DFT results

| Crystal | Space group | Theory | Density [g/cm³] | Energy above competing phases [meV/atom] | Cohesive energy [eV/atom] |
|---|---|---|---|---|---|
| Ca3TeSeS | Imm2, no. 44 | r2SCAN+rVV10 | 3.70 | 48 | 4.69 |